Simulation summary

| Formula | Case | Functional | Remark | Result |
|---|---|---|---|---|
| α-cristobalite SiO2(101) with 4.9 single silanols per nm² | reaction Ge-O-H* + Zr(NMe2)4 → Ge-O-Zr(NMe2)3* + HNMe2 (next cycle's ligand exchange; following O-H* + GeCl4 → O-GeCl3* + HCl and then O-GeCl3* + H2O → O-GeCl2(OH)* + HCl and then O-GeCl2(OH)* + H2O → O-GeCl(OH)2* + HCl and then O-GeCl(OH)2* + H2O → O-Ge(OH)3* + HCl; the grafted Ge is bonded to one O of the surface), 1.63 nm² cell | RPBE//r2SCAN+rVV10 | not checked against measurements | adsorption energy before reaction (negative if bound) 0.11 eV; reaction energy (from the separated reactants to the separated products) -0.77 eV; reaction energy (from the separated reactants to the separated products, at the best site found) -0.37 eV; reaction energy (from the separated reactants to the adsorbed products, before desorption) -0.70 eV; desorption energy of the gaseous product -0.07 eV |
| clean Ge(001)-(2×1) | reaction AsCl3(g) → AsCl2* + Cl* (dissociative adsorption; the two halves go to the two atoms of one dimer) at whichever two nearby dimer atoms give the lowest path (bare Ge and bare Ge), surface cell area 2.56 nm² | RPBE//r2SCAN+rVV10 | not checked against measurements | adsorption energy before reaction (negative if bound) 0.09 eV; reaction energy (from the separated reactants to the product) -1.30 eV |
| Si(100)-(2×1), with one Cl on each dimer atom | etch step (*Si)2(*SiCl)SiCl + ClF(g) → (*Si)2SiClF + *SiCl2 (ClF breaking the Si-Si dimer bond), 1.18 nm² cell | rev-vdW-DF2//r2SCAN+rVV10 | not checked against measurements | adsorption energy before reaction (negative if bound) -0.22 eV; reaction energy (from the separated reactants to the product, at the best site found) -3.66 eV |
| OH-functionalized amorphous InGaZnO4 (6.9 groups/nm²) | reaction OH* + EtSH → SEt* + H2O (surface group's replacement), 1.16 nm² surface cell | rev-vdW-DF2//r2SCAN+rVV10 | not checked against measurements; one patch of a glass that a learned potential made | adsorption energy before reaction (negative if bound) -0.68 eV; reaction energy (from the separated reactants to the separated products, at the best site found) -0.62 eV; reaction energy (from the separated reactants to the adsorbed products, before desorption) -0.84 eV |
| amorphous Si3N4 functionalized with NH2 (4.3/nm²) and NH (4.3/nm²) | etch step (*N)3Si(NH2) + HCl(g) → (*N)3SiCl + NH3(g) (HCl replacing NH2), at the silicon atom originally bound to nitrogen at 1.72, 1.75, 1.77 and 1.77 Å, with the 1.72 Å bond being cleaved, 1.16 nm² slab model | RPBE//r2SCAN+rVV10 | not checked against measurements; a proton is already shared or passed in the adsorbed state; one patch of a glass that a learned potential made; one site of one small amorphous model; the surface is metastable, as it has a lower form | adsorption energy before reaction (negative if bound) -0.71 eV |
| hydroxylated monoclinic ZrO2(-111), with 4.5 bridging OH per nm² | reaction O-H* + ZnEt2 → O-ZnEt* + C2H6 (first ligand exchange), 1.33 nm² cell | HSE06-D3(BJ)//r2SCAN+rVV10 | not checked against measurements; includes a rearrangement of the surface | adsorption energy before reaction (negative if bound) -1.70 eV |
| fluorinated α-Al2O3(0001), with 10.2 F per nm² | ligand transfer F* + Zn(C2H5)2 → C2H5* + ZnF(C2H5), which hands C2H5 to a top Al atom (originally bonded to 2 O and 2 F), 1.37 nm² cell | ωB97M-V//r2SCAN+rVV10 | not checked against measurements; the starting site has a lower form | adsorption energy before reaction (negative if bound) -0.74 eV; reaction energy (from the separated reactants to the separated products) 0.38 eV; reaction energy (from the separated reactants to the adsorbed products, before desorption) -0.78 eV; desorption energy of the gaseous product 1.16 eV |
| amorphous-phase HfO2, θ(F) = 6.7 nm⁻² | etch step *HfF4 + HCl(g) → *HfF4-Cl + H (on 1 O), where Cl is shared with Hf (HCl splitting its H-Cl bond), initial Hf site coordination: 3 O at 1.96/2.03/2.03 Å + 4 F at 2.16/2.18/2.25/2.43 Å, A_cell = 1.19 nm² | HSE06-D3(BJ)//r2SCAN+rVV10 | not checked against measurements; one patch of a glass that a learned potential made; one site of one small amorphous model; the surface is metastable, as it has a lower form | adsorption energy before reaction (negative if bound) -0.70 eV |
| chlorine-covered germanium (001) 2×1 surface | reaction GeH2(g) + Cl* → GeH2Cl* (insertion in a surface bond) at a surface Sn atom next to Ge, surface cell area 2.56 nm² | r2SCAN+rVV10 | not checked against measurements | adsorption energy before reaction (negative if bound) -1.49 eV; reaction energy (from the separated reactants to the product) -2.36 eV |
| clean β2(2×4)-reconstructed InAs(001) | reaction Zn(CH3)2(g) → ZnCH3* + CH3* (dissociative adsorption; ZnCH3 goes to the As atom and CH3 to the In atom) at a threefold atom at the trench's edge and the dimer atom that it bears (bare In and bare As), surface cell area 2.96 nm² | rev-vdW-DF2//r2SCAN+rVV10 | not checked against measurements | adsorption energy before reaction (negative if bound) -0.56 eV; reaction energy (from the separated reactants to the product) -0.75 eV |
| GaN(0001) with H background coverage around the reaction site | reaction H2O(g) + C2H5* → OH* + C2H6(g) (exchange with a surface group; the molecule's H atom bonds to the surface group's C atom, and the rest of the molecule stays on the surface) at a surface Ga atom, fractional H surface coverage 0.75, Ga-H at a neighbouring site, slab supercell with 1.05 nm² surface area per side | rev-vdW-DF2//r2SCAN+rVV10 | not checked against measurements | adsorption energy before reaction (negative if bound) -1.18 eV; reaction energy (from the separated reactants to the separated products) -0.51 eV; reaction energy (from the separated reactants to the adsorbed products, before desorption) -0.90 eV; desorption energy of the gaseous product 0.39 eV |